Simulation summary

β-Si₃N₄, Ge at the N position (Ge_N), charge +2, spin 1/2, on the N site with 3 Si at a mean 1.73 Å, about C1 symmetry, nucleus: N with 3 Si at 1.68 to 1.75 Å, 3.24 Å from the atom with the most spin; PBEsol on HSE06 geometries (remark: this charge is never the stable one); a_iso(¹⁴N) 4.56 MHz; ¹⁴N anisotropic hyperfine constant b (A∥ = a + 2b) 2.28 MHz; ¹⁴N quadrupole coupling constant e²qQ/h -1.85 MHz; spin density integrated over the atom's Voronoi cell 0.043 electrons
fluorinated w-ZnO(101̄0) (11.9 F/nm²), reaction Zn(THF)* + 2 F* → Zn vacancy + ZnF2(THF)(g) at a top Zn atom (originally bonded to 4 F and 1 O), 1.34 nm^2 surface supercell; rev-vdW-DF2//r²SCAN+rVV10 (remark: not checked against measurements; the surface is metastable, as it has a lower form); energy change on desorption of the etch product 2.33 eV
an extra Ga atom in amorphous Si3N4, charge +1, mean over cells' lowest sites; DFT (r2SCAN) (remark: a learned potential made the glass; the guest binds to a flaw of the glass in some cells); net Bader charge of Ga 1.05 e; total spin magnetic moment 0 μ_B
gas-phase reaction [ZnMeCl]2 → 2 ZnMeCl; ωB97M(2)//PBE0-D3(BJ) (remark: not checked against measurements); Δ_dissH(298 K) 62.8 kJ mol⁻¹
the gas-phase reaction Hf(NMe2)3(OH) → Hf(NMe2)2(OH) + NMe2; a collision-limit estimate on ωB97M-V//PBE0-D3(BJ) (remark: not checked against measurements); upper limit of log10 k∞ (k∞ in s⁻¹) at 200 °C -23.5; upper limit of log10 k∞ (k∞ in s⁻¹) at 300 °C -16.0; upper limit of log10 k∞ (k∞ in s⁻¹) at 400 °C -10.8
rearranged form of amorphous SiO2 with OH, recoil ejection of OH from the surface, one run with OH recoiling as a unit at an initial 7.304 eV along the outward normal, bound to the surface by 1 O–Si bond, its O starting 0.31 Å below the uppermost atom, 1.45 nm² supercell at 0 K; r²SCAN molecular dynamics (remark: a learned potential made the glass); ΔE_pot at 6.19 fs 1.78 eV; ΔE_pot at 13.68 fs 3.77 eV; ΔE_pot at 22.63 fs 5.16 eV; ΔE_pot at 36.13 fs 5.84 eV; ΔE_pot at 54.13 fs 6.14 eV
Si2N2O (Cmc21), B on Si's site next to N on O's site, charge +2; DFT (r2SCAN) (remark: the ground state's spin is unsure; the vacancy's electrons may be shared out unevenly); mean Bader charge on 3 Si atoms at 3.2 Å from the defect centre 3.12 e; Bader effective charge of an individual O atom at a distance of 3.3 Å from the defect center -1.62 e; Bader effective charge of an individual Si atom at a distance of 3.4 Å from the defect center 3.13 e; Bader effective charge of an individual N atom at a distance of 3.4 Å from the defect center -2.31 e; mean Bader charge on 2 N atoms at 3.5 Å from the defect centre -2.28 e; Bader effective charge of an individual N atom at a distance of 3.8 Å from the defect center -2.28 e
aqueous conversion of [Hf(C3H2O4)(H2O)6]²⁺ (square antiprismatic, singlet, ligand bound by 2 carboxyl O) to [Hf(C3H3O4)(OH)(H2O)5]²⁺ (dodecahedral, singlet, ligand bound by 2 carboxyl O, protonated at carboxyl O), balanced by liquid water; ligand, in any protonation state: malonate; ωB97M-V/SMD//B3LYP-D4 with no outer waters (remark: not checked against measurements); standard Gibbs free energy change at 25 °C 9.5 kJ mol⁻¹